With SCAN, we obtain for CaMg$_2$Ir [Cmcm, no. 63] a DOS within ~0.2 eV of E$_F$ of 0.390 states/eV per atom.
With HSE03, we obtain for Fe2Co2Sn [R-3m] a DOS within ~0.2 eV of E$_F$ of 0.350 states/eV per atom, a spin polarization around the Fermi energy of -39.21 % and a largest on-site spin moment of 3.125 Bohr magnetons.
Calculations on Hf$_3$RuC$_2$N$_2$ [R$\bar{3}$m, no. 166] (constrained to the Hf$_3$TaC$_2$N$_2$ lattice) with GGA-PBEsol yield a DOS within ~0.2 eV of E$_F$ of 0.406 states/eV per atom.
With vdW-DF-C09, we obtain for NiAgF$_4$ [C2/m, no. 12] (constrained to the PdAgF$_4$ lattice) a DOS within ~0.2 eV of E$_F$ of 0.374 states/eV per atom, a spin polarization around the Fermi energy of -46.84 % and a largest on-site spin moment of 0.788 Bohr magnetons.
Calculations on TaNb$_3$Co$_2$Si$_4$ [Cm, no. 8] with GGA-PBEsol yield a DOS within ~0.2 eV of E$_F$ of 0.620 states/eV per atom.
With SCAN+rVV10, we obtain for Nb [Pm-3n] a DOS within ~0.2 eV of E$_F$ of 1.367 states/eV per atom.
Calculations on TiPtTe4 [P2/m] (at 4 GPa) with rev-vdW-DF2 yield a DOS within ~0.2 eV of E$_F$ of 0.642 states/eV per atom.
With HSE, we obtain for Ag$_5$Cu$_3$ [I4mm, no. 107] (under uniaxial strain of -1% in the [100] direction) a DOS within ~0.2 eV of E$_F$ of 0.211 states/eV per atom, a strain energy of 0.525 meV per atom and a uniaxial tensile stress (negative in compression) of -0.771 GPa.
Calculations on Y$_2$RePt$_3$Si$_4$ [P$\bar{4}$m2, no. 115] ((001) biaxial strain, ε = +3%) with r²SCAN+SOC yield a DOS within ~0.2 eV of E$_F$ of 0.358 states/eV per atom, a strain energy of 23.86 meV per atom and a mean in-plane normal stress in the tension-positive convention of 7.346 GPa.
With WC, we obtain for Hf3NbN [Pm-3m] a DOS within ~0.2 eV of E$_F$ of 0.551 states/eV per atom, a Hill-averaged shear modulus G$_H$ of 94.17 GPa, an E$_{VRH}$ of 239.9 GPa, an elastic stiffness coefficient c$_{11}$ of 280.5 GPa, an elastic stiffness coefficient c$_{12}$ of 124.6 GPa and an elastic stiffness coefficient c$_{44}$ of 106.8 GPa.
With r²SCAN, we obtain for Ni2Si [P63/mmc] (on the lattice of Pd2Si) a DOS within ~0.2 eV of E$_F$ of 0.714 states/eV per atom, a spin polarization around the Fermi energy of -10.71 % and a largest on-site spin moment of 0.113 Bohr magnetons.
With r²SCAN, we obtain for Nb$_6$Ni$_3$Pt [Amm2, no. 38] (P = 8 GPa) a DOS within ~0.2 eV of E$_F$ of 0.665 states/eV per atom.
With r²SCAN+rVV10, we obtain for RhNi$_3$Cu$_4$ [I4/mmm, no. 139] (P = 10 GPa) a DOS within ~0.2 eV of E$_F$ of 1.132 states/eV per atom, a spin polarization around the Fermi energy of -68.75 % and a largest on-site spin moment of 0.672 Bohr magnetons.
With GGA-PBEsol, we obtain for A15 Mo$_3$Ge (P = 4.5 GPa) a DOS within ~0.2 eV of E$_F$ of 0.513 states/eV per atom.
Calculations on HfZrGe$_2$As$_2$ [P4mm, no. 99] with HSE yield a DOS within ~0.2 eV of E$_F$ of 0.267 states/eV per atom.
With optPBE-vdW, we obtain for La4ZnAg5 [Amm2] a DOS within ~0.2 eV of E$_F$ of 0.884 states/eV per atom.